Within DFT-r2SCAN, an O atom (bonded to 3 Ga at 1.86 to 1.90 Å) in a-GaZnO (Ga:Zn = 5:1) (quenched structure 8, no defects) (remark: such values missed their lab check; a learned potential made the glass) is found to have a nuclear quadrupole coupling constant C_Q of ¹⁷O of 5.71 MHz and a quadrupole asymmetry parameter η of 0.64. An O atom (neighbours Ga at 1.80 Å (which has 4 O), Zn at 1.88 Å (4 O), Zn at 2.03 Å (5 O); 2.35 Å from the defect) at interstitial H (charge -1; as H on metal; nearest metals Ga at 1.6 Å, Zn at 1.7 Å, Zn at 2.8 Å, Ga at 3.1 Å and Zn at 3.4 Å) in a-GaZnO (Ga:Zn = 1:2) was studied in DFT-r2SCAN (remark: such values missed their lab check; a learned potential made the glass; usually not the lowest form at this charge; includes a lasting rearrangement of the glass), where its nuclear quadrupole coupling constant C_Q of ¹⁷O equals 5.00 MHz and its quadrupole asymmetry parameter η equals 0.64. An O atom (bonded to 3 Ga; 3.55 Å from the defect) at an O vacancy holding one H (charge +1; as H on metal; the missing O was bonded to 2 Ga and 1 Zn; nearest metals Ga at 1.7 Å, Ga at 2.2 Å, Zn at 2.7 Å, Ga at 2.9 Å and Ga at 3.5 Å) in amorphous In-Ga-Zn-O (In:Ga:Zn = 1:4:1) was studied in LAK on r2SCAN geometries (remark: such values missed their lab check; a learned potential made the glass), where its nuclear quadrupole coupling constant C_Q of ¹⁷O equals 5.58 MHz. An O atom (bonded to 4 In; 3.62 Å from the defect) at interstitial H (charge -1; as a hydroxyl; nearest metals In at 2.6 Å, In at 2.6 Å, In at 2.7 Å, In at 2.7 Å and In at 3.1 Å) in a-InGaO (In:Ga = 3:1) was studied in DFT-r2SCAN (remark: such values missed their lab check; a learned potential made the glass; metals trap two of the electrons, and in HSE06 such forms are almost never as stable as charge +1; includes a lasting rearrangement of the glass), where its nuclear quadrupole coupling constant C_Q of ¹⁷O equals 1.97 MHz and its quadrupole asymmetry parameter η equals 0.58.